Computed values

At the r²SCAN level, an interstitial Ni in porous organosilicate glass (SiCOH) (methyl:Si ratio 2:3) (defect charge +1, ensemble average over cells) (remark: not checked against measurements; the glass is a bond-switching model) shows a barrier to diffuse 10 Å from its lowest-energy site of 1.03 eV. According to DD-r2SCAN, Co_{Hf} in zircon-type hafnium silicate (total magnetic moment 6 μB for q = +1 and 5 μB for q = 0) (remark: the same atoms are lower as another defect; the spin is unsure) has an ε(0/1+) − Ev of 1.13 eV and an Ec − ε(0/1+) of 7.45 eV. At the G0W0@ωB97X-D3(BJ)//ωB97X-D3(BJ) level, gaseous MoO2Cl(NMe2) (name: chloro(dimethylamido)dioxomolybdenum) (remark: not checked against measurements) shows a binding energy of occupied level 13 counted down from the HOMO, degenerate levels counted once of 16.6 eV, a binding energy of occupied level 14 counted down from the HOMO, degenerate levels counted once of 17.0 eV, a binding energy of occupied level 15 counted down from the HOMO, degenerate levels counted once of 21.2 eV, a binding energy of occupied level 16 counted down from the HOMO, degenerate levels counted once of 24.0 eV, a binding energy of occupied level 17 counted down from the HOMO, degenerate levels counted once of 24.4 eV and a binding energy of occupied level 18 counted down from the HOMO, degenerate levels counted once of 27.9 eV. According to PBEsol on r2SCAN geometries, vanadium at the titanium position in titanium trialuminide (space group #139) (remark: not checked against measurements) has a dissolution energy of V with elemental bulk V and Ti as reference states of 0.54 eV. At the HSE06 level, a V_{P}-Si_{Ga} pair in cubic gallium phosphide (charge -1, spin 1/2, about C1 symmetry, nucleus: Ga with 4 P at 2.35 to 2.37 Å, 4.0 Å from the atom with the most spin) (remark: a lower, rearranged state exists; the isotropic part lacks core polarization) shows a Fermi contact term for ⁶⁹Ga of 102 MHz and a ⁶⁹Ga anisotropic hyperfine parameter b (A∥ = a + 2b) of 6.24 MHz. At the r²SCAN level, cobalt aluminide (space group #221) (strained along the (110) plane normal, no lateral cell relaxation) (remark: run without spin, though a magnetic state lies lower at the highest stress; past the first instability in r2SCAN) shows a smallest aluminum–aluminum separation at maximum stress between atoms that were neighbours at zero strain of 2.82 angstrom and a maximum Al-Al distance at maximum stress among pairs that are neighbors at zero strain of 3.18 angstrom. According to HSE06-D3(BJ)//r2SCAN+rVV10, the reaction O-H* + Ta(NMe2)5 → O-Ta(NMe2)4* + HNMe2 (first ligand exchange) on hydroxylated ZrO2(-111) (monoclinic) with 2.3 terminal OH, 2.3 bridging OH and 2.3 H2O per square nanometre (lateral cell area of 1.33 nm²) (remark: not checked against measurements) has an adsorption energy before reaction (negative if bound) of -1.15 eV, an energy of the separated products relative to the separated reactants of -0.92 eV, an energy of the separated products relative to the separated reactants, at the best site found of -1.81 eV, a reaction energy excluding product desorption (separated reactants to adsorbed products) of -1.50 eV and a desorption energy of the gaseous product of 0.58 eV. According to r2SCAN on r2SCAN+rVV10 geometries, a surface Co atom (bonded to 9 Co, and to C and Co of the adsorbate; level with the adsorbate-free surface's top heavy atom; one of 2 alike) beside intact adsorbed CoCp(CO)2 on clean Co(0001) surface (coverage 1.19 × 10¹⁴ cm⁻²) has a net Bader charge of the cobalt atom in the ground state of 0.06 e, a Bader charge of Co with the core hole (hole charge included) of -0.05 e, a ground-state local spin moment of Co of 1.61 Bohr magnetons and a local spin magnetic moment on Co in the core-hole state of 0.38 Bohr magnetons. According to harmonic transition-state theory on RPBE//rev-vdW-DF2, the reaction Mo((CH3)3CN)2(N(CH3)2)2* → Mo(CH3C(CH2)(CH3)N)((CH3)3CN)(N(CH3)2)2* + H* on Mo(110) precovered with 24.0 B per nm² (1.75 nm² cell) (remark: the barrier may be far too high, as the path may not begin at the reactant's lowest pose; the search may have missed a lower arrangement of the layer; may be too fast, as any rise to the separated fragments isn't counted) has a decadic logarithm of the forward rate coefficient in s⁻¹ at 200 °C of -14.8, a decadic logarithm of the forward rate coefficient in s⁻¹ at 300 °C of -10.3, a decadic logarithm of the forward rate coefficient in s⁻¹ at 400 °C of -7.1 and a log10 of the fraction of gas-phase collisions with the surface that lead to reaction at 300 °C of -32.1. According to harmonic transition-state theory on optB88-vdW//rev-vdW-DF2, HCHO* → HCO* + H* on Ir(100) (remark: the same calculation in rev-vdW-DF2 missed its lab check on barriers) has a decadic logarithm of the forward rate coefficient in s⁻¹ at 200 °C of 13.0, a decadic logarithm of the forward rate coefficient in s⁻¹ at 300 °C of 13.1, a decadic logarithm of the forward rate coefficient in s⁻¹ at 400 °C of 13.1, a log₁₀(k_−1/s⁻¹), reverse step, per site with θ = 1 for each reacting adsorbate, T = 300 °C of 6.0 and a log10 of the fraction of gas-phase collisions with the surface that lead to reaction at 300 °C of 0.0. At the HSE06 on r2SCAN+rVV10 geometries level, wurtzite GaN with Mg on 8.33% of the cation sites and Si on 8.33% of the cation sites ((0001) film at +2% biaxial strain, one quasi-random Ga40Mg4Si4N48 cell) (remark: this method missed its lab check) shows a calculated bandgap (counting any defect levels) of 3.01 eV. According to r²SCAN, tetragonal P42/nmc ZrO2 with V substituting 3.12% of the cation sites and N substituting 1.56% of the anion sites (no applied stress, one SQS realization with cell contents Zr31VO63N) (remark: the same calculation in r2SCAN+rVV10 missed its lab check) has an energy relative to the polar o-phase (Pca2_1) of 18.5 meV per formula unit. At the transition-state theory with Eckart tunneling on CCSD(T)//ωB97X-D3(BJ) level, the protonolysis reaction SiBr4(g) + H2O2(g) → SiBr3OOH(g) + HBr(g) (remark: the same calculation in ωB97M-V missed its lab check on rates; its basis overbinds saddles with such heavy atoms, so the barrier is probably too low) shows a common logarithm of the high-pressure limiting rate coefficient in cm³ molecule⁻¹ s⁻¹ at 100 °C of -27.7, a common logarithm of the high-pressure limiting rate coefficient in cm³ molecule⁻¹ s⁻¹ at 200 °C of -24.8, a common logarithm of the high-pressure limiting rate coefficient in cm³ molecule⁻¹ s⁻¹ at 300 °C of -22.8 and a common logarithm of the high-pressure limiting rate coefficient in cm³ molecule⁻¹ s⁻¹ at 400 °C of -21.4. At the r2SCAN+rVV10 level, the reaction O-InMe2* + H2O → O-InMe(OH)* + CH4 (co-reactant's ligand exchange; following O-H* + InMe3 → O-InMe2* + CH4; the grafted In is bonded to one O and one OH of the surface) on hydroxylated monoclinic HfO2(-111), with 2.3 terminal OH and 2.3 bridging OH per nm² (1.31 nm² cell) shows an energy of the slab's highest occupied state with respect to vacuum after reaction and desorption of any gaseous byproduct of -6.33 eV, a lowest unoccupied energy level of the product slab with respect to vacuum, without any gaseous by-product of -1.58 eV and a change in slab dipole per cell along the outward normal from before to after the step, once any volatile product has left of 0.30 e Å. According to r²SCAN, Nb on In's site in zinc-blende InP (space group F-43m) (net spin 0 μB at charge +2 and 1 μB at charge +1) (remark: such energies were too low in their lab check) has a vertical emission energy for radiative capture of an electron by the defect in charge state +2 of 0.74 eV, a vertical excitation energy from the defect level to the CBM, initial charge state +1 of 1.00 eV and a vertical valence-band-to-defect transition energy, initial charge +2 of 0.29 eV. According to r2SCAN with a full core hole, an O atom (neighbours Ga at 1.84 Å (which has 4 O), In at 2.18 Å (6 O), In at 2.20 Å (5 O); 2.19 Å from the defect) at an O vacancy (charge +2; the missing O was bonded to 2 In and 1 Ga; nearest metals In at 2.0 Å, In at 2.1 Å, Ga at 2.4 Å, In at 2.9 Å and Ga at 3.4 Å) in a-InGaO (In:Ga = 2:1) (remark: such values missed their lab check; a learned potential made the glass; includes a lasting rearrangement of the glass) has a chemical shift of the O K absorption edge onset vs. the same atom with the defect absent of 0.07 eV and an O K-edge XAS centroid shift vs. the same atom in the defect-free structure of -0.51 eV. At the r2SCAN with half a core hole level, an O atom (neighbours Zn at 2.02 Å (which has 5 O), In at 2.14 Å (6 O), In at 2.24 Å (5 O), In at 2.29 Å (5 O)) in a-InZnO (In:Zn = 5:1) (quenched structure 4, no defects, broadening of 1 eV, energy axis shifted so the ZnO peak matches experiment) (remark: such values missed their lab check; a learned potential made the glass) shows a leading-edge position of the O K-edge XAS at σ_abs = 0.25 Mb of 531.46 eV, an intensity-weighted mean energy of the O K-edge absorption (528–548 eV) of 538.18 eV, a X-ray absorption peak energy Ep (O K edge, 1st of 3 peaks) of 533.5 eV, an energy position of oxygen K-edge XANES peak 2 of 3 of 537.4 eV and an O K-edge XAS peak energy E_peak (3rd of 3) of 541.5 eV. At the TASK on r2SCAN+rVV10 geometries level, a ferroelectric o-phase (Pca21) Hf0.5Zr0.5O2 (001) layer between two grounded Mo (110) contacts (8 cation planes thick, ordered alloy, bcc Mo strained to fit the film, abrupt single-domain model, polarization counted from cubic fluorite, with Zr in place of all the outermost cations at its top interface) (remark: not checked against measurements; such voltages were far off in lab checks, mostly with the wrong sign) shows a (φn^top − φn^bottom)/e at zero displacement field of 0.43 V. At the ωB97X-D3(BJ) level, the pre-reaction complex of the gas-phase protolysis ZrF4 + CH3CH(CH3)OH → Zr(CH3CH(CH3)O)F3 + HF (spin multiplicity 1) shows a relative entropy at 298 K and 1 bar (vs. separated reactants) of -155.7 J/(mol K) and a sum of Hirshfeld atomic charges Σq over the fragment from reactant 1 of -0.26 e. At the level of a collision-limit estimate on ωB97M(2)//PBE0-D3(BJ), the gas-phase reaction WCp2H2 → WCpH2 + Cp (remark: not checked against measurements; far from the other functionals; a ground state's spin is unsure) shows a common logarithm of an upper bound on the high-pressure-limit rate constant in s⁻¹ at 200 °C of -40.6, a common logarithm of an upper bound on the high-pressure-limit rate constant in s⁻¹ at 300 °C of -29.4 and a common logarithm of an upper bound on the high-pressure-limit rate constant in s⁻¹ at 400 °C of -21.6. At the PBEsol level, wurtzite AlN co-doped with 25% Mg and 25% Hf on the cation sublattice, with the dopants forming complete columns along the c axis (relaxed lattice, Al24Mg12Hf12N48 simulation cell, single ferroelectric domain) (remark: not checked against measurements) shows an e33 of 3.16 C/m², an e31 of -0.87 C/m², an e15 of -0.20 C/m² and an effective thin-film piezoelectric coefficient e31,f of -3.02 C/m². According to r2SCAN+rVV10, the reaction O-H* + GeF4 → O-GeF3* + HF (first ligand exchange) on α-cristobalite SiO2(101) with a single-silanol surface concentration of 4.9 × 10¹⁴ cm⁻² (lateral cell size 1.63 nm²) has a slab HOMO energy vs. vacuum before reaction of -8.31 eV, a lowest unoccupied eigenvalue of the slab prior to the step (E_vac = 0) of -1.60 eV, an energy of the slab's highest occupied state with respect to vacuum after reaction and desorption of any gaseous byproduct of -8.32 eV and a lowest unoccupied energy level of the product slab with respect to vacuum, without any gaseous by-product of -2.73 eV. At the RPBE on r2SCAN geometries level, the recoil ejection of Zn from the surface of bare zinc-blende ZnS(110) (1.22 nm² slab at 0 K, Zn launched along the outward normal from 0.56 Å below the top atom, 3 bonds to substrate S) (remark: not checked against measurements) shows a vertical dissociation energy for removing a neutral zinc atom at fixed geometry of 4.24 eV. At the r²SCAN level, Br_{i} in titanium disilicide (space group #63) (minimum-energy configuration, Br_Si plus kicked-out Si, Br coordination 6 Ti + 7 Si, off-lattice host Si) (remark: rough, from a coarse k-mesh) shows a relaxation volume of 29.7 Å³.